Computed values

Within LAK on r2SCAN geometries, a Ga atom (bonded to 4 O; 3.48 Å from the defect) at an O vacancy holding one H (charge -1; as H on metal; the missing O was bonded to 2 In and 2 Zn; nearest metals Zn at 1.8 Å, In at 2.1 Å, Zn at 2.1 Å, In at 2.4 Å and Ga at 3.3 Å) in amorphous InGaZnO4 (cooled at 270 K/ps) (remark: such values missed their lab check; a learned potential made the glass; it may ionize in a larger cell; metals trap two of the electrons, and in HSE06 such forms are almost never as stable as charge +1; the sign means little, as η is near 1) is found to have a C_Q (e²qQ/h) of ⁷¹Ga of -11.6 MHz.

Within HSE06 on r2SCAN geometries, a Ga atom (bonded to 4 O; 3.20 Å from the defect) at an O vacancy (charge 0; the missing O was bonded to 1 In, 2 Ga and 1 Zn; nearest metals Ga at 1.7 Å, Ga at 1.7 Å, Zn at 1.8 Å, In at 2.7 Å and Ga at 3.2 Å) in non-crystalline In–Ga–Zn oxide with [In]:[Ga]:[Zn] = 1:3:6 (remark: such values missed their lab check; a learned potential made the glass) is found to have a C_Q (e²qQ/h) of ⁷¹Ga of 8.8 MHz.